First-principles data

Cs3SbO3 [P213] by HSE06 => calculated band gap E_g 4.25 eV